formula  space group  system  method  result
cementite-type Pd3P  -  -  r2SCAN  longest distance from Pd to its first shell of neighbours 2.601 Å
PtPdNi2  C2/m  +2% uniaxial strain along [100]  PBEsol  longest distance from Pd to its first shell of neighbours 2.657 Å; mean transverse strain -0.541 %
monoclinic CrPdO2  C2/m, monoclinic  under biaxial strain of +1.5% in the (001) plane  PBE  longest distance from Pd to its first shell of neighbours 2.025 Å; strain normal to the (001) plane -0.832 %
Ag2PdSn  Pm  -1% biaxial strain in the (001) plane  PBE  longest distance from Pd to its first shell of neighbours 3.092 Å; strain normal to the (001) plane 1.305 %
PdPtSi2  Pmn21  +3% biaxial strain in the (001) plane  r2SCAN  longest distance from Pd to its first shell of neighbours 2.959 Å; strain normal to the (001) plane -2.785 %
monoclinic NiPd5Co10  Pm, monoclinic  uniaxially strained by +2% along [001]  PBEsol  longest distance from Pd to its first shell of neighbours 2.685 Å; mean transverse strain -0.513 %
orthorhombic CuPdCoFe  Pmmm, orthorhombic  under biaxial strain of +3% in the (001) plane  PBEsol  longest distance from Pd to its first shell of neighbours 2.629 Å; strain normal to the (001) plane -3.254 %
orthorhombic PdSeS  Pca21, orthorhombic  under biaxial strain of +1.5% in the (001) plane  rVV10  longest distance from Pd to its first shell of neighbours 2.515 Å; strain normal to the (001) plane -0.616 %
CoPdNi2Ge4  Pm  -1.5% uniaxial strain along [100]  PBEsol  longest distance from Pd to its first shell of neighbours 2.842 Å; mean transverse strain 0.688 %
monoclinic NiPd3Ge2Si2  Pm, monoclinic  under biaxial strain of -1% in the (001) plane  PBEsol  longest distance from Pd to its first shell of neighbours 2.884 Å; strain normal to the (001) plane 1.119 %
monoclinic ZnPdMg4  C2/m, monoclinic  uniaxially strained by +0.5% along [010]  PBE  longest distance from Pd to its first shell of neighbours 2.770 Å
Pd3Zn3Al2  Pmm2  at 9 GPa  PBE  longest distance from Pd to its first shell of neighbours 2.806 Å; change in volume -6.062 %
monoclinic NiPdSi2  P21/m, monoclinic  under biaxial strain of +1% in the (001) plane  PBE  longest distance from Pd to its first shell of neighbours 2.868 Å; strain normal to the (001) plane -1.014 %
PdPt3Te4  Cm  +2% biaxial strain in the (010) plane  PBE+D3(BJ)  longest distance from Pd to its first shell of neighbours 2.730 Å; strain normal to the (010) plane -1.895 %
monoclinic NiPd2PtSi4  Pm, monoclinic  under biaxial strain of +2% in the (001) plane  LDA  longest distance from Pd to its first shell of neighbours 2.876 Å; strain normal to the (001) plane -2.046 %
Co5Pd3  Pm  -1% biaxial strain in the (100) plane  PBEsol  longest distance from Pd to its first shell of neighbours 2.765 Å; strain normal to the (100) plane 0.862 %
Pd2GeSi  P21  +1.5% biaxial strain in the (100) plane  PBEsol  longest distance from Pd to its first shell of neighbours 3.255 Å; strain normal to the (100) plane -1.590 %
monoclinic Ni2Pd3Co  C2/m, monoclinic  uniaxially strained by -4.5% along [001]  LDA  longest distance from Pd to its first shell of neighbours 2.700 Å; mean transverse strain 1.681 %